Computed values

r2SCAN+rVV10 predicts that polar orthorhombic (Pca21) HfO2 with Al on 12.5% of the cation sites and W on 6.25% of the cation sites (stress-free, one quasi-random Hf26Al4W2O64 cell) (remark: not checked against measurements) has a B_H of 155 GPa and a shear modulus G (VRH) of 86 GPa. r2SCAN+rVV10 predicts that the polar Pca2₁ phase of Hf0.25Zr0.75O2 with 6.25 cat.% Gd and compensating vacancies on 1.56% of O sites (fully relaxed, single Zr23Hf7Gd2O63 SQS) (remark: not checked against measurements) has a B_H of 206 GPa and a shear modulus G (VRH) of 102 GPa. r2SCAN+rVV10 gives lanthanum–silicon co-doped tetragonal HfO2 (P42/nmc), on 12.5% and 6.25% of cation sites respectively, with 3.12% of O sites vacant as compensation (fully relaxed, single Hf26La4Si2O62 SQS) (remark: not checked against measurements; the tetragonal cell is distorted, and is tetragonal only on average) a B_H of 190 GPa and a shear modulus G (VRH) of 56 GPa. DFT (PBEsol) gives Pca2₁ HfO2 with Ga on 9.38% and V on 9.38% of the cation sites (fully relaxed, single Hf26Ga3V3O64 SQS) (remark: not checked against measurements; uncertain, as one strain is very soft) a B_H of 159 GPa and a shear modulus G (VRH) of 72 GPa. r2SCAN+rVV10 predicts that tetragonal (P42/nmc) HfO2 with Na on 6.25% of the cation sites and compensating vacancies on 4.69% of the O sites (stress-free, one quasi-random Hf30Na2O61 cell) (remark: not checked against measurements; the tetragonal cell is distorted, and is tetragonal only on average) has a B_H of 210 GPa and a shear modulus G (VRH) of 82 GPa. r2SCAN meta-GGA gives Pca2₁ HfO2 with Ca on 6.25% and Ta on 12.5% of the cation sites (fully relaxed, single Hf26Ta4Ca2O64 SQS) (remark: not checked against measurements; the atoms moved further after the cell was relaxed, which leaves some stress) a B_H of 202 GPa and a shear modulus G (VRH) of 108 GPa. r2SCAN+rVV10 gives the polar Pca2₁ phase of Hf0.5Zr0.5O2 with 12.5 cat.% Eu and compensating vacancies on 3.12% of O sites (fully relaxed, single Hf14Zr14Eu4O62 SQS) (remark: not checked against measurements) a B_H of 205 GPa and a shear modulus G (VRH) of 89 GPa. r2SCAN meta-GGA predicts that polar orthorhombic (Pca21) ZrO2 with Sr on 3.12% of the cation sites and Nb on 6.25% of the cation sites (stress-free, one quasi-random Zr29Nb2SrO64 cell) (remark: not checked against measurements) has a B_H of 191 GPa and a shear modulus G (VRH) of 101 GPa.